Relaxed structures from a DFT study of a free-standing (101) film of 5 cation layers cut from tetragonal (P42/nmc) ZrO2; indexed on a 3.6 × 3.6 × 5.2 Å cell, with 4 H2O taken up on each face per 45 Å² cell

They can include metastable forms, forms that only their symmetry keeps from distorting, and reference structures, such as a clean host or a free molecule. Many lattices were held, and may come from another functional. Learned potentials proposed many of the starting structures, and made any amorphous part.

A film (16 H, 48 O and 20 Zr atoms), relaxed in r2SCAN+rVV10:
84
Lattice="7.1895 0 0 3.5947 6.3247 0 0 0 31.8" pbc="T T F"
H 4.997 1.145 6.976
H 2.597 3.953 7.292
H 4.063 3.394 7.433
H 6.446 2.849 7.488
O 5.005 1.886 7.59
O 3.49 4.187 7.575
H 2.924 1.787 7.682
H 7.998 2.648 7.673
O 7.276 3.318 7.745
H 0.264 0.116 7.971
O 2.076 1.42 7.965
H 6.977 6.31 8.157
O 7.64 6.002 8.797
O 7.162 0.211 8.885
O 5.235 3.586 9.485
Zr 5.286 1.379 9.678
O 8.998 3.59 9.76
Zr 1.664 1.46 10.046
Zr 7.056 4.337 9.966
Zr 3.52 4.626 9.989
O 3.602 1.84 10.615
O 7.012 2.182 10.591
O 5.41 5.827 10.724
O 9.238 6 10.866
O 3.685 4.284 11.984
O 7.222 4.402 11.988
O 1.713 1.647 12.301
O 5.374 1.619 12.622
Zr 3.539 2.442 12.941
Zr 5.372 5.653 12.864
Zr 8.961 5.736 12.906
Zr 7.135 2.531 12.982
O 7.216 0.121 13.547
O 3.525 0.185 13.488
O 8.994 3.815 13.793
O 5.467 3.857 13.844
O 3.578 2.34 14.991
O 7.218 2.333 15.019
O 8.957 5.971 15.28
O 5.406 5.949 15.372
Zr 7.181 0.442 15.895
Zr 3.586 0.484 15.945
Zr 8.998 3.644 15.856
Zr 5.404 3.686 15.905
O 3.584 4.505 16.427
O 7.222 4.482 16.521
O 1.816 1.788 16.809
O 5.365 1.796 16.782
O 3.59 0.314 18.008
O 7.116 0.271 17.956
O 9.06 3.943 18.312
O 5.368 4.008 18.254
Zr 5.448 1.598 18.818
Zr 1.855 1.687 18.859
Zr 7.219 4.717 18.893
Zr 3.618 4.801 18.937
O 7.21 2.51 19.177
O 3.682 2.481 19.5
O 8.957 6.052 19.813
O 5.303 6.17 19.817
O 6.941 4.454 20.934
O 3.578 4.627 21.077
O 5.572 1.947 21.21
O 1.793 2.289 21.185
Zr 3.731 2.669 21.754
Zr 5.469 5.828 21.811
Zr 9.122 6.117 21.835
O 3.586 0.539 22.04
Zr 7.298 2.75 22.122
O 7.349 0.543 22.316
O 5.421 3.918 22.915
O 8.538 4.453 23.004
H 9.202 4.144 23.643
O 3.318 2.709 23.835
H 5.131 4.013 23.83
O 5.307 0.812 24.055
H 4.586 1.482 24.127
H 2.469 2.342 24.118
O 7.579 2.242 24.211
O 5.499 6.267 24.226
H 6.138 1.281 24.312
H 1.331 0.735 24.367
H 2.797 0.176 24.508
H 7.587 2.984 24.824
